Computed values

We ran r2SCAN+D3(BJ) on SrIn2O4 (space group P21/m) (remark: doubtful: it includes the strain energy of another functional's geometry) and found that its formation energy is -2.23 eV/atom.
We ran SG4 on La2AsTe (space group R-3m) and found that its volume is 30.3 Å³/atom.
We ran rVV10 on ordered Hf₀.₅Ti₀.₅SeTe (space group Pm, #6) ((100)-plane biaxial strain: +1.5%) (remark: without LO-TO splitting) and found that its highest zone-center phonon frequency is 242 cm-1.
We ran hybrid DFT (HSE06) on CdMoN₂ (space group P6₃mc, #186) and found that its volume is 11.7 Å³/atom.
We ran WC on RuTi₃Zn₂ (space group P4/mmm, #123) and found that its density of states within about 0.4 eV of the Fermi level is 0.622 states/eV per atom.
When rutile O₂Ta (space group P4₂/mnm, #136) is calculated with hybrid DFT (HSE06) (remark: without LO-TO splitting), the highest zone-center phonon frequency is 706 cm-1.
We ran DFT (PBEsol) on AlC₂MgMo₄ (space group P6̄m2, #187) and found that its formation energy is -0.12 eV/atom.
We ran DFT (PBEsol) on S₃Se₂TeZn₆ (space group R3m, #160) and found that its formation energy is -0.66 eV/atom.
We ran DFT (PBEsol) on AlBeInSe₄ (space group I4̄, #82) and found that its bulk modulus is 45 GPa.
We ran r2SCAN+D3(BJ) on Al₆Cu₂Pt₃Rh (space group I4mm, #107) ((001)-plane biaxial strain: -2%) and found that its volume is 13.4 Å³/atom.
We ran PET-MAD-S 1.6 (machine-learned potential) on CuRh₂Zr₃ (space group P4/mmm, #123) and found that its highest zone-centre vibration of the computed cell is 193.5 cm⁻¹.
We ran DFT (r2SCAN) on Bi₃La₃SeTe₂Y₃ (space group Cm, #8) (2 GPa) and found that its density of states within about 0.4 eV of the Fermi level is 0.450 states/eV per atom.
When PbSi4C (space group Imm2) (-2.4% uniaxial strain along [010]) is calculated with optB88-vdW, the volume is 19.9 Å³/atom.
When Ag₅W (space group R32, #155) is calculated with MACE-MPA-0 (machine-learned potential), the volume is 17.4 Å³/atom.
We ran rSCAN on B₆Sc₂W (space group P6/mmm, #191) (remark: doubtful: it includes the strain energy of another functional's geometry) and found that its formation energy is -0.83 eV/atom.
When AlN (space group P4₂/mnm, #136) is calculated with hybrid DFT (HSE06), the theoretical band gap is 5.24 eV. When AlN (2H, P63mc) is measured, the band gap is 6.2 eV (300 K).